DFT results

Compound; Symmetry; System; Method; Result
ordered PbS0.75Se0.25; #47; arsenic-on-selenium substitution, 1 of 4 replaced; rVV10; "lattice constant a 4.296 Å; lattice constant b 6.066 Å; lattice constant c 8.587 Å; mean distance from the doped site to its 6 nearest neighbours 3.020 Å; change in volume per atom -0.668 %"
ZrMoS2Te2; Cm; Ta substituting for Zr, 16.7% Ta; r2SCAN+D3(BJ); "lattice constant a 13.20 Å; lattice constant b 3.507 Å; lattice constant c 6.133 Å; mean distance from the doped site to its 3 nearest neighbours 2.436 Å; change in volume per atom -0.949 %"
NbVMo6; #38; hafnium-on-niobium substitution, 1 of 4 replaced; r2SCAN; "lattice constant a 4.452 Å; lattice constant b 6.307 Å; lattice constant c 8.919 Å; mean distance from the doped site to its 8 nearest neighbours 2.763 Å; change in volume per atom 0.446 %"
Fe3Pt5; #10; aluminum-on-iron substitution (next to 2 Fe and 10 Pt), 1 of 12 replaced; PBEsol; "lattice constant a 5.392 Å; lattice constant b 3.822 Å; lattice constant c 5.402 Å; mean distance from the doped site to its 12 nearest neighbours 2.713 Å; change in volume per atom 0.290 %"
Ni2CuAl4; #12; palladium-on-nickel substitution (site 2 of 2), x_Pd = 12.5%; PBEsol; "lattice constant a 4.088 Å; lattice constant b 4.092 Å; lattice constant c 22.14 Å; mean distance from the doped site to its 8 nearest neighbours 2.552 Å; change in volume per atom 1.456 %"
Al2PAs; Pca21; Si substituting for As, 1 in 8; r2SCAN; "lattice constant a 6.838 Å; lattice constant b 6.857 Å; lattice constant c 6.806 Å; mean distance from the doped site to its 4 nearest neighbours 2.462 Å; change in volume per atom -0.349 %"
Hg5O4Br2; Ibam; In substituting for Hg (site 1 of 3), 1 in 20; r2SCAN; "lattice constant a 6.243 Å; lattice constant b 11.96 Å; lattice constant c 11.77 Å; mean distance from the doped site to its 4 nearest neighbours 2.114 Å; change in volume per atom -0.115 %"
AlPSe3; #12; -; r2SCAN+D3(BJ); "lattice constant a 17.06 Å; lattice constant b 3.457 Å; lattice constant c 10.01 Å"
Ga2B2P3Sb; #1; -; r2SCAN; "lattice constant a 3.637 Å; lattice constant b 8.298 Å; lattice constant c 9.600 Å"
In3Ga2AlAs6; #6; -; r2SCAN; "lattice constant a 7.211 Å; lattice constant b 4.162 Å; lattice constant c 10.22 Å"
Fe2CoSnN; #123; -; PBEsol; "lattice constant a 3.804 Å; lattice constant c 3.814 Å"
Y4Sc2O9; #12; -; HSE06; "lattice constant a 12.81 Å; lattice constant b 3.669 Å; lattice constant c 8.575 Å"
ordered In0.6Al0.4Sb; #160; -; r2SCAN; "lattice constant a 4.527 Å; lattice constant c 55.45 Å"
SrSnO3 (strontium stannate); #11; -; HSE06; "lattice constant a 6.259 Å; lattice constant b 4.089 Å; lattice constant c 6.939 Å"
KLi2LuSb2; #164; -; HSE06; "lattice constant a 4.630 Å; lattice constant c 8.678 Å; density 4.860 g/cm³; mean distance to the nearest neighbour 2.927 Å; shortest distance between two atoms 2.674 Å"
Mg2ZnAs2; #156; cadmium-on-zinc substitution, 1 of 6 replaced; r2SCAN; "lattice constant a 4.162 Å; lattice constant c 6.749 Å; mean distance from the doped site to its 7 nearest neighbours 2.875 Å; change in volume per atom 1.485 %"
double perovskite Sr2AlTaO6; Fm-3m; Ir substituting for Ta, 1 in 4; r2SCAN; "lattice constant a 7.779 Å; mean distance from the doped site to its 6 nearest neighbours 1.973 Å; change in volume per atom -0.566 %"
Zr7In; #225; -; r2SCAN; lattice constant a 9.026 Å
Y5Si3; P63/mcm; Co substituting for Si, 1 in 12; r2SCAN; "lattice constant a 8.422 Å; lattice constant c 6.400 Å; mean distance from the doped site to its 11 nearest neighbours 3.149 Å; change in volume per atom -0.486 %"
NaGaGeO4; #82; aluminum-on-gallium substitution, 1 of 5 replaced; r2SCAN; "lattice constant a 5.086 Å; lattice constant c 7.673 Å; mean distance from the doped site to its 4 nearest neighbours 1.749 Å; change in volume per atom -0.347 %"
ordered Zr0.5Ti0.5Se2; #10; carbon-on-selenium substitution (next to 1 Ti and 2 Zr), 1 of 16 replaced; r2SCAN+rVV10; "lattice constant a 6.010 Å; lattice constant b 3.653 Å; lattice constant c 6.322 Å; mean distance from the doped site to its 3 nearest neighbours 2.045 Å; change in volume per atom -2.964 %"
Tl2LiMnH6; #164; -; r2SCAN; "lattice constant a 5.471 Å; lattice constant c 4.971 Å; density 6.142 g/cm³; mean distance to the nearest neighbour 1.906 Å; mean distance from Tl to its 9 nearest neighbours 2.787 Å"
Au8Sn; #139; bismuth-on-tin substitution, 1 of 8 replaced; r2SCAN; "lattice constant a 8.935 Å; lattice constant c 4.104 Å; mean distance from the doped site to its 12 nearest neighbours 3.034 Å; change in volume per atom 0.506 %"
RuCoNiAl3; P3m1; Si substituting for Al (next to 6 Al, 3 Co, 2 Ni and 3 Ru), 1 in 18; r2SCAN; "lattice constant a 4.079 Å; lattice constant c 5.016 Å; mean distance from the doped site to its 14 nearest neighbours 2.653 Å; change in volume per atom -0.432 %"